Compound; System; Theory; Remark; Result
α-cristobalite SiO2(101) with 4.9 Si-CH3 per nm²; etch step (*O)3Si(CH3) + HF(g) + NH3(g) → (*O)3SiF + CH4(g) + NH3(g) (HF replacing CH3, with NH3 as the proton's relay), 1.63 nm² cell; transition-state theory on RPBE//r²SCAN+rVV10; r2SCAN+rVV10 missed its lab check on barriers; log10 of the rate constant of crossing the barrier in s⁻¹ (from the adsorbed state, 25 °C) -16.8
hydrogen-passivated silicon (110) surface outside the reaction site; reaction NH3(g) → NH2* + H* (dissociative adsorption) at two top atoms that face each other across a trough (bare Si and bare Si), 1.25 nm² cell; transition-state theory on HSE06-D3(BJ)//r²SCAN+rVV10; r2SCAN+rVV10 missed its lab check on barriers; "log10 of the rate constant of crossing the barrier in s⁻¹ (from the adsorbed state, 400 °C) 11.8; log10 of the rate constant of crossing the barrier in s⁻¹ (from the adsorbed state, 600 °C) 12.1; log10 of the rate constant of crossing the barrier in s⁻¹ (from the adsorbed state, 800 °C) 12.3; log10 of the rate constant of crossing the barrier in s⁻¹ (from the adsorbed state, 1000 °C) 12.4"
adsorbate-free β-Si3N4(0001); "reaction SiCl3* → SiCl2* + Cl* (further dissociation; following Si2Cl6 → SiCl3* + SiCl3*; the grafted Si is bonded to one N of the surface; SiCl3 = trichlorosilyl), 1.50 nm² cell"; transition-state theory on r²SCAN+rVV10; "not checked against measurements; the starting surface has a lower form"; "log10 of the rate constant of crossing the barrier in s⁻¹ (100 °C) 4.4; log10 of the rate constant of crossing the barrier in s⁻¹ (200 °C) 6.1; log10 of the rate constant of crossing the barrier in s⁻¹ (300 °C) 7.2; log10 of the rate constant of crossing the barrier in s⁻¹ (400 °C) 8.0"
hydroxylated α-Al2O3(0001) with 15.3 bridging OH/nm²; "reaction O-H* + O-AlBr2* → (O)2AlBr* + HBr (later ligand exchange; following O-H* + AlBr3 → O-AlBr2* + HBr; the grafted Al is bonded to one O and two OH of the surface), 1.37 nm² cell"; transition-state theory on r²SCAN+rVV10; "this method missed its lab check on barriers; the products lie above the transition state"; "log10 of the rate constant of crossing the barrier in s⁻¹ (100 °C) 8.5; log10 of the rate constant of crossing the barrier in s⁻¹ (200 °C) 9.4; log10 of the rate constant of crossing the barrier in s⁻¹ (300 °C) 10.0; log10 of the rate constant of crossing the barrier in s⁻¹ (400 °C) 10.4"
Ge(100)-(2×1), with one H on each dimer atom; "etch step (*Ge)2Ge(OH)2 + H2O(g) + H2O(g) → (*Ge)Ge(OH)3 + *GeH + H2O(g) (H2O breaking the Ge-Ge back bond, with a second H2O as the proton's relay; once the site has reacted with 1 H2O), 1.28 nm² cell"; transition-state theory on HSE06-D3(BJ)//r²SCAN+rVV10 with a ωB97M-V cluster correction; r2SCAN+rVV10 missed its lab check on barriers; "log10 of the rate constant of crossing the barrier in s⁻¹ (from the adsorbed state, 25 °C) -27.3; log10 of the rate constant of crossing the barrier in s⁻¹ (from the adsorbed state, 250 °C) -10.5; log10 of the rate constant of crossing the barrier in s⁻¹ (from the adsorbed state, 600 °C) -1.6"
otherwise clean Si0.5Ge0.5(001)-2×1, strained to the lattice of Si (−2.0%); "reaction CH2* → CH* + H* (decomposition of an adsorbed fragment; the group's H moves to a surface Ge atom that is bonded to its site) bridging neighbouring atoms of two dimers in one row (Si and Si), 2.36 nm² cell"; transition-state theory on RPBE//r²SCAN+rVV10; "r2SCAN+rVV10 missed its lab check on barriers; a state with two lone dangling bonds may have a lower, spin-polarized form; one random arrangement of the alloy; other bonds change too; the path was followed in a higher electronic state"; "log10 of the rate constant of crossing the barrier in s⁻¹ (400 °C) -1.2; log10 of the rate constant of crossing the barrier in s⁻¹ (600 °C) 2.2; log10 of the rate constant of crossing the barrier in s⁻¹ (800 °C) 4.3; log10 of the rate constant of crossing the barrier in s⁻¹ (1000 °C) 5.8"
ZnF2(110); ligand transfer F* + NbCl5 → Cl* + NbFCl4, which hands Cl to a top Zn atom (originally bonded to 5 F), 1.65 nm² cell; transition-state theory on HSE06-D3(BJ)//r²SCAN+rVV10; "r2SCAN+rVV10 missed its lab check on barriers; a higher saddle may lie on the way; a lower path may exist; the products lie above the transition state; the saddle may be that of another motion"; "log10 of the rate constant of crossing the barrier in s⁻¹ (from the adsorbed state, 150 °C) 5.0; log10 of the rate constant of crossing the barrier in s⁻¹ (from the adsorbed state, 250 °C) 6.5; log10 of the rate constant of crossing the barrier in s⁻¹ (from the adsorbed state, 350 °C) 7.5"